| Formula | Symmetry | Case | Theory | Remark | Result |
|---|---|---|---|---|---|
| VCsSSe2 | P-1, no. 2 | - | r²SCAN | - | cell length a 6.077 Å; lattice parameter b 7.521 Å; lattice parameter c 7.996 Å; density 4.134 g/cm3; mean NN distance 2.537 Å; average distance from S to its 2 nearest neighbors 2.250 Å |
| SnGeSi4 | I-4m2, no. 119 | under +1.2% shear between [110] and [001] | PET-OMAD-S (machine-learned potential) | - | average κL at 300 K 26.47 W/m·K; lattice thermal conductivity perpendicular to the c axis at 300 K 30.86 W/m·K; κL along the c axis at 300 K 17.69 W/m·K; mean κ_lat of the monoisotopic crystal at T = 300 K 29.06 W/m·K |
| Mg2STe | I-42d, no. 122 | - | HSE06 | - | calculated band gap 3.35 eV |
| Ni5Mo | P-62m, no. 189 | - | PET-OMat-S (machine-learned potential) | - | E_f -0.06 eV/atom |
| Zn2TiSi | C2/m, no. 12 | - | HSE12+SOC | - | DOS within ~0.4 eV of EF 0.220 states/eV per atom |
| Hg4CdSe3Te2 | Imm2, no. 44 | (001)-plane biaxial strain: +1.6% | PET-OMat-S (machine-learned potential) | - | strain-induced change in total energy 1.860 meV per atom; mean in-plane stress σ∥ (positive = tensile) 0.558 GPa |
| SnSc4SiO4 | Cmmm, no. 65 | - | r2SCAN+rVV10 | - | E_f -2.62 eV/atom |
| GaFrO2 | I-42d, no. 122 | -3.6% equibiaxial strain in (001), other strain components zero | r²SCAN | - | total (electronic + ionic) dielectric constant 13.1 |
| InAgTiZr | P4mm, no. 99 | - | LDA | doubtful: it includes the strain energy of another functional's geometry | E_f -0.19 eV/atom |
| YLiTe2 | R-3m, no. 166 | - | LDA (VWN) | - | conduction-band effective mass 0.40 mₑ |
| LaInGaSn | Pmmm | - | HSE06 | doubtful | average Fermi velocity 6.356 10⁵ m/s |
| molybdenum diarsenide | C2/m, no. 12 | - | LDA | - | DOS within ~0.2 eV of EF 0.370 states/eV per atom |